Simulation summary

1. In1 Sb6 Sc1 Se8 Te4, atomically thin sheet: HSE06 (remark: doubtful: it includes the strain energy of another functional's geometry) mixing energy relative to isostructural ScSb3Se4Te2 and InSb3Se4Te2 sheets 2.157 meV per atom